Simulation summary

| compound | case | method | remark | result |
|---|---|---|---|---|
| near-interface V_S–F defect in an a-HfO2/ML MoS2 stack | within 1L MoS2, 1.5 Å away from interface no. 1 | HSE06+D3(BJ) | one site in one model | net spin polarization N↑ − N↓ in charge state -2 1 μB; F–Mo bond length, the shortest bond of the F atom, in charge state -2 2.094 Å; IAO charge of the F atom, charge state -2 -0.56 e; highest Hirshfeld atomic spin density, on Mo, q = -2 0.69 μB |
| interfacial Al dangling bond backed by three N, with F added, in Si3N4 on the polar faces of Al0.25Ga0.75N | depth 0.7 Å in Al0.25Ga0.75N from interface 1 between metal-polar (0001) Al0.25Ga0.75N and Si3N4 | HSE | one site in one model | net spin polarization N↑ − N↓ in charge state 0 0.00 μB; F–Al bond length, the shortest bond of the F atom, in charge state 0 1.694 Å; IAO charge of the F atom, charge state 0 -0.57 e |
| F-decorated N vacancy near the interface of Al0.25Ga0.75N grown pseudomorphically on GaN(0001) | 1.6 Å into the Al0.25Ga0.75N from interface 2, the N face, (000-1), of GaN against Al0.25Ga0.75N | HSE | one site in one model | net spin polarization N↑ − N↓ in charge state +2 0.00 μB; F–Al bond length, the shortest bond of the F atom, in charge state +2 1.875 Å; IAO charge of the F atom, charge state +2 -0.46 e |
| free-standing monolayer h-BN with a 21.8° tilt boundary of pentagons and heptagons, with N-N bonds | 96 sheet atoms per periodic cell | r²SCAN+rVV10 | - | total spin magnetic moment 0.00 μB; radius of the widest straight channel through the sheet (to the nuclei) 1.57 Å; out-of-plane buckling 2.19 Å |
| oxygen vacancy near the HfO2/GaN(0001) interface | 3.9 Å deep in a-HfO2 on N-face GaN (000-1), interface 2, 4 Hf neighbours | HSE | one site in one model; the defect moves or rebonds away from this site | net spin polarization N↑ − N↓ in charge state +2 0.00 μB; R_min(Hf-Hf) across the vacancy (charge +2) 3.32 Å |
| Ni substituting for S in free-standing monolayer 1T-HfS2 | - | HSE | such sites, shapes and spins missed their lab check | net magnetic moment from spin at q = +2 2 μB; nearest-neighbour Ni–S distance in charge state +2 2.30 Å; out-of-plane height of Ni above the monolayer's outer atomic plane in the +2 charge state 0.40 Å; net Bader charge of Ni in the +2 charge state 0.20 e; net magnetic moment from spin at q = +1 1 μB; nearest-neighbour Ni–S distance in charge state +1 2.52 Å |
| Al-on-Si substitutional center near the interface of SiO2 with the polar basal planes of 4H-SiC | SiO2/4H-SiC(0001) (Si-face), interface 1, depth 0.6 Å in the 4H-SiC, coordinated by 3 C + 1 O | HSE | one site in one model | net spin polarization N↑ − N↓ in charge state -1 0.00 μB; Al–O bond length, the shortest bond of the Al atom, in charge state -1 1.765 Å; IAO charge of the Al atom, charge state -1 0.96 e |
| Ga_Hf point defect close to the interface of amorphous HfO2 on amorphous In3GaZn2O8 | 2.0 Å from interface 2 in a-HfO2, coordinated by 7 O | HSE | one site in one model | net spin polarization N↑ − N↓ in charge state 0 1 μB; Ga–O bond length, the shortest bond of the Ga atom, in charge state 0 1.901 Å; IAO charge of the Ga atom, charge state 0 1.06 e; highest Hirshfeld atomic spin density, on O, q = 0 0.78 μB |
| Pt substituting for S in free-standing monolayer 1T-SnS2 | - | HSE | such sites, shapes and spins missed their lab check | net magnetic moment from spin at q = +2 0.0 μB; nearest-neighbour Pt–S distance in charge state +2 2.34 Å; net Bader charge of Pt in the +2 charge state -0.06 e; net magnetic moment from spin at q = +1 1 μB; nearest-neighbour Pt–S distance in charge state +1 2.39 Å; net Bader charge of Pt in the +1 charge state -0.24 e |
| interstitial H near the interface of pseudomorphic Al0.25Ga0.75As on GaAs(001) | 7.0 Å into the GaAs from interface 2, bonded to 1 As + 1 Ga at charge +1, bonded to 1 Ga at charge -1 | HSE | one site in one model; its depth differs with its charge | net spin polarization N↑ − N↓ in charge state -1 0.00 μB; H–Ga bond length, the shortest bond of the H atom, in charge state -1 1.668 Å; IAO charge of the H atom, charge state -1 -0.19 e |
| Zn_Al point defect close to the interface of amorphous Al2O3 on amorphous InGaZn4O7 | 0.1 Å from interface 2 in a-Al2O3, coordinated by 4 O | HSE | one site in one model | net spin polarization N↑ − N↓ in charge state 0 1 μB; Zn–O bond length, the shortest bond of the Zn atom, in charge state 0 1.862 Å; IAO charge of the Zn atom, charge state 0 1.53 e; highest Hirshfeld atomic spin density, on O, q = 0 0.74 μB |
| N_O with added H near the a-SiO2/a-InGaZnO4 interface | 6.5 angstroms inside the InGaZnO4 (amorphous) from interface 1 | HSE | one site in one model | net spin polarization N↑ − N↓ in charge state +1 1 μB; highest Hirshfeld atomic spin density, on N, q = +1 0.79 μB |
| an As vacancy near the interface of HfO2 on GaAs(110) | 7.1 Å into the GaAs from interface 1, the upper (110) face of GaAs against HfO2, at a site bonded to 4 Ga | HSE | one site in one model | net spin polarization N↑ − N↓ in charge state +3 0.00 μB; R_min(Ga-Ga) across the vacancy (charge +3) 4.80 Å |
| C on Ga's site with added H near the interface of Al2O3 on GaN(0001) | 1.3 Å into the GaN from its (0001) gallium-face interface with Al2O3 (interface 1) | HSE | one site in one model; the passivant doesn't stay bonded at the defect | net spin polarization N↑ − N↓ in charge state +1 1 μB; highest Hirshfeld atomic spin density, on C, q = +1 0.48 μB |
| O vacancy near the interface of an amorphous HfO2 layer on a WSe2 monolayer | 2.5 Å from interface 1 in a-HfO2, coordinated by 3 Hf | HSE06+D3(BJ) | one site in one model; the defect moves or rebonds away from this site | net spin polarization N↑ − N↓ in charge state +2 0.00 μB; R_min(Hf-Hf) across the vacancy (charge +2) 3.34 Å |
| interstitial O near the interface of orthorhombic Hf0.5Zr0.5O2(100) on amorphous Al2O3 | 4.7 Å into the orthorhombic Hf0.5Zr0.5O2 from interface 2, bonded to 1 Hf + 2 Zr at charge 0, bonded to 2 Hf + 2 Zr at charge -2 | HSE | one site in one model; the defect moves or rebonds away from this site; its depth differs with its charge | net spin polarization N↑ − N↓ in charge state -1 1 μB; O–Zr bond length, the shortest bond of the O atom, in charge state -1 2.146 Å; IAO charge of the O atom, charge state -1 -0.80 e; highest Hirshfeld atomic spin density, on O, q = -1 0.51 μB |
| interstitial H near the SiO2/Al0.25Ga0.75N interfaces on both polar faces | 2.4 Å into the amorphous SiO2 from interface 1, the metal face, (0001), of Al0.25Ga0.75N against SiO2, bonded to 1 O at charge +1, bonded to 1 Al + 1 Si at charge -1 | HSE | one site in one model; the H stays a proton, with its electrons on the stack's own atoms | net spin polarization N↑ − N↓ in charge state 0 1 μB; H–O bond length, the shortest bond of the H atom, in charge state 0 0.965 Å; IAO charge of the H atom, charge state 0 0.41 e; highest Hirshfeld atomic spin density, on Ga, q = 0 0.45 μB |
| Co substitution at W paired with a neighbouring H adatom, free-standing 2D 2H-WSe2 | - | HSE | the spin is unsure; such sites, shapes and spins missed their lab check | net magnetic moment from spin at q = 0 2 μB |
| missing O atom with 2 H atoms added, near the boundary of amorphous Hf0.5Zr0.5O2 on amorphous SiO2 | 1.2 angstroms inside the Hf0.5Zr0.5O2 (amorphous) from interface 1 | HSE | one site in one model; the passivant doesn't stay bonded at the defect; its depth differs with its charge | net spin polarization N↑ − N↓ in charge state +4 0.00 μB |
| one Se atom on free-standing graphene with a divacancy whose 4 rim atoms are replaced by N | at the transition state for passing through | r²SCAN+rVV10 | the top is no saddle, but the path's highest minimum; the spin state depends on the k-mesh | total spin magnetic moment 0.96 μB |
| a regular Si-Si bond with added F near the interface of SiO2 on relaxed Si0.5Ge0.5(001) | 0.7 Å into the Si0.5Ge0.5 from interface 2 | HSE | one site in one model | net spin polarization N↑ − N↓ in charge state 0 1 μB; F–Si bond length, the shortest bond of the F atom, in charge state 0 1.623 Å; IAO charge of the F atom, charge state 0 -0.55 e; highest Hirshfeld atomic spin density, on Si, q = 0 0.49 μB |
| C_O with added H near the a-Al2O3/a-In3GaZn2O8 interface | 0.3 angstroms inside the Al2O3 (amorphous) from interface 1 | HSE | one site in one model; the passivant doesn't stay bonded at the defect | net spin polarization N↑ − N↓ in charge state +5 0.00 μB |
| missing O atom with 2 H atoms added, near the boundary of amorphous HfO2 on amorphous SiO2 | 5.5 angstroms inside the SiO2 (amorphous) from interface 1 | HSE | one site in one model | net spin polarization N↑ − N↓ in charge state 0 0.00 μB |
| interstitial H near the Si(111)/Si3N4 interface | 0.6 Å inside a-Si3N4 from interface 1, coordinated by 1 N (q = +1) or 1 Si (q = -1) | HSE | one site in one model; its rebonding leaves an atom further out short of a bond | net spin polarization N↑ − N↓ in charge state 0 1 μB; H–Si bond length, the shortest bond of the H atom, in charge state 0 1.557 Å; IAO charge of the H atom, charge state 0 -0.04 e; highest Hirshfeld atomic spin density, on Si, q = 0 0.28 μB |
| near-interface oxygen vacancy in a-La2O3/a-HfO2 | 5.8 Å from interface 2 in a-La2O3, coordinated by 4 La | HSE | one site in one model | net spin polarization N↑ − N↓ in charge state +2 0.00 μB; R_min(La-La) across the vacancy (charge +2) 3.97 Å |
| an N vacancy with added H and F near the interface of Si3N4 on the polar faces of GaN | 1.2 Å into the amorphous Si3N4 from interface 1, the Ga face, (0001), of GaN against Si3N4 | HSE | one site in one model | net spin polarization N↑ − N↓ in charge state +3 0.00 μB |
| one F atom on free-standing pristine monolayer 1H-MoS2 | where it lands | HSE06-D3(BJ) on r²SCAN+rVV10 geometries | - | total spin magnetic moment 1 μB; computed Eg at Γ (81-atom periodic sheet) 1.44 eV |
| As dangling bond (backed by two Ga and one In) with added OH near the interface of Al2O3 on In0.5Ga0.5As(110) | 1.0 Å into the In0.5Ga0.5As from interface 2, lower (110) face of In0.5Ga0.5As against Al2O3 | HSE | one site in one model; the passivant also bonds to other atoms | net spin polarization N↑ − N↓ in charge state -2 0.00 μB |
| regular Si-Si bond with added N near the SiO2/Si(001) interface (model 3) | 1.6 Å deep in Si, measured from interface 1 | HSE | one site in one model; its rebonding leaves an atom further out short of a bond | net spin polarization N↑ − N↓ in charge state 0 1 μB; N–Si bond length, the shortest bond of the N atom, in charge state 0 1.725 Å; IAO charge of the N atom, charge state 0 -1.10 e; highest Hirshfeld atomic spin density, on Si, q = 0 0.39 μB |
| near-interface nitrogen vacancy in a-Al2O3/a-Si3N4 | 4.1 Å from interface 2 in a-Si3N4, coordinated by 2 Si | HSE | one site in one model | net spin polarization N↑ − N↓ in charge state +1 0.00 μB; R_min(Si-Si) across the vacancy (charge +1) 3.14 Å |
| interstitial hydrogen near the interfaces of a HfO2/SiO2 bilayer dielectric on Si(110) | upper (110) Si/SiO2 face, interface 1, 0.6 Å into Si, bonded to 1 Si (charge +1) or 1 Si (charge -1) | HSE | one site in one model; its depth differs with its charge | net spin polarization N↑ − N↓ in charge state -1 0.00 μB; H–Si bond length, the shortest bond of the H atom, in charge state -1 1.748 Å; IAO charge of the H atom, charge state -1 -0.23 e |
| interstitial germanium close to the interface of a HfO2/SiO2 bilayer on (001)-oriented Si0.75Ge0.25 biaxially strained to the Si lattice constant | 0.3 Å into the Si0.75Ge0.25 from interface 4, the lower (001) face of Si0.75Ge0.25 against SiO2, bonded to 3 Ge + 2 Si at charge +2, bonded to 1 Ge + 1 H + 1 Si at charge -1 | HSE | one site in one model; the defect moves or rebonds away from this site | net spin polarization N↑ − N↓ in charge state -1 1 μB; Ge–H bond length, the shortest bond of the Ge atom, in charge state -1 1.672 Å; IAO charge of the Ge atom, charge state -1 0.04 e; highest Hirshfeld atomic spin density, on Ge, q = -1 0.25 μB |